{"formula": "Ca2ScBiO6", "sg": "P21/c", "case": "As substituting for Bi, 1 in 4", "xc": "DFT-PBEsol", "ΔE_sub [eV]": -1.48}
{"formula": "HfTaC2", "sg": "R-3m", "case": "substitutional zirconium on the tantalum site (ZrTa), sublattice concentration 1/7", "xc": "DFT-r2SCAN", "DOS within ~0.4 eV of E_F [states/eV per atom]": 0.247}
{"formula": "CaSn2Te3", "case": "(001) film, about 13 Å thick ({110} on the underlying cubic axes), with Se for the outermost Te", "xc": "optB88-vdW", "calculated energy gap [eV]": 0.87}
{"formula": "Sr4Mg3", "sg": "Cmmm", "xc": "HISS", "DOS within ~0.4 eV of E_F [states/eV per atom]": 0.869}
{"formula": "Hf2Nb2WC5", "sg": "R3m", "case": "Ge substituting for C (next to 6 Hf), 1 in 20", "xc": "MS1", "remark": "doubtful: it includes the strain energy of another functional's geometry", "ΔE_sub [eV]": 3.84}
{"formula": "SrCuF4", "sg": "I4/mcm", "xc": "DFT-HSE06", "remark": "doubtful", "calculated largest E_g near the Fermi energy [eV]": 5.261}
{"formula": "Cu3AuAg2Zn8", "sg": "Pm", "xc": "DFT-r2SCAN", "remark": "doubtful: the cells may differ in a second way, such as a distortion that only some of them made, so their differences needn't come from the stated change", "energy relative to the composition-weighted average of Au2AgZn4 and Cu2AgZn4 in their R-3m forms [meV atom⁻¹]": 11.05}
{"formula": "Mg8PSe7", "sg": "Cm", "case": "large pair separation", "xc": "PBEsol+D3(BJ)", "remark": "doubtful: it includes the strain energy of another functional's geometry", "defect pairing energy (negative when pairing is favourable) [eV]": -0.038}
{"formula": "Cs2BiF6", "sg": "P-3m1", "case": "neutral Cs vacancy, 27-atom cell, from the pure elements", "xc": "DFT-HSE06", "remark": "doubtful: it includes the strain energy of another functional's geometry", "formation energy [eV]": 4.53}
{"formula": "V2Mo2C3", "sg": "C2/m", "xc": "PET-MAD-S 1.6 (machine-learned potential)", "isotropic shear modulus μ (Hill approximation) [GPa]": 146.9, "modulus of elasticity (Hill average) [GPa]": 365.6, "Hill-averaged Poisson ratio": 0.244, "longitudinal wave speed c_L in a polycrystal [km/s]": 7.685, "polycrystalline transverse sound velocity [km/s]": 4.471, "elastic Debye temperature θ_D [K]": 671.3}
{"formula": "CsRbSr2Cl6", "sg": "Cmmm", "xc": "mBEEF", "heat of formation [eV/atom]": -2.63}
{"formula": "CaLa5S8", "sg": "I-4", "xc": "r2SCAN+SOC", "DOS within ~0.4 eV of E_F [states/eV per atom]": 0.539}
{"formula": "PbCuF4", "sg": "C2/m", "xc": "DFT-HSE06", "hole effective mass (harmonic mean over directions) [m_0]": 1.912, "largest on-site spin moment [μB]": 0.799}
{"formula": "Sr2IrGe", "sg": "Amm2", "case": "neutral iridium vacancy (VIr), 32-atom simulation cell", "xc": "DFT-HSE06", "DOS within ~0.4 eV of E_F [states/eV per atom]": 0.454}
{"formula": "Ti3InS6", "sg": "P-3m1", "case": "substitutional arsenic on the sulfur site (AsS) (site 1 of 3), sublattice concentration 1/18", "xc": "DFT-HSE06", "DOS within ~0.4 eV of E_F [states/eV per atom]": 0.247}
{"formula": "CaPtGa(11-20)", "sg": "P-6m2", "case": "6.4 Å slab", "xc": "HISS", "workfunction [eV]": 3.57}
{"formula": "MnTe2S6", "sg": "C2/m", "xc": "BEEF-vdW", "largest on-site spin moment [μB]": 2.841}
{"formula": "CsCuS", "sg": "Cmcm", "case": "substitutional chlorine on the sulfur site (ClS), sublattice concentration 1/12", "xc": "DFT-PBEsol", "remark": "doubtful", "ΔE_sub [eV]": 1.14}
{"formula": "VRh4Pt4(100)", "sg": "I4/mmm", "case": "8.1 Å slab", "xc": "DFT-r2SCAN", "calculated energy gap [eV]": 0.00}
{"formula": "CoNi6Ge4", "sg": "P3m1", "case": "neutral germanium vacancy (VGe) (next to 8 Ni), 33-atom cell, μ_i = μ_i(pure element)", "xc": "DFT-PBEsol", "formation energy [eV]": 2.88}
{"formula": "Sr2CuGe2", "sg": "C2/m", "xc": "DFT-HSE06", "DOS within ~0.2 eV of E_F [states/eV per atom]": 0.390}
{"formula": "Ti3Pt2NiGe3(11-20)", "sg": "P3m1", "case": "6.2 Å slab", "xc": "r2SCAN+rVV10", "calculated energy gap [eV]": 0.00}
{"formula": "Ti2IrO5", "sg": "C2/m", "case": "neutral titanium vacancy (VTi) (site 2 of 2), 48-atom cell, μ_i = μ_i(pure element)", "xc": "DFT-PBEsol", "formation energy [eV]": 2.74}
{"formula": "ordered CdS0.2Te0.8", "sg": "Cm", "xc": "DFT-HSE06", "calculated largest E_g near the Fermi energy [eV]": 1.342, "calculated energy gap between occupied and unoccupied states [eV]": 1.342}